{"formula": "AlSb", "sg": "F-43m", "case": "recoiling Al atom, bonded to 4 Sb, 144-atom cell at 0 K, kicked along [-1 0.15 0.55], 46° from pointing at a bonded neighbour, on a line that passes 1.2 Å from the Sb atom 5.0 Å ahead, one trajectory after a recoil of 20.6 eV", "xc": "r2SCAN molecular dynamics", "final N_vac(Al)": 1, "final N_vac(Sb)": 0.00, "number of displaced atoms remaining (interstitial, off-site or antisite)": 1, "number of same-species replacements": 0.00, "final PKA distance d_final from its starting site [Å]": 5.2}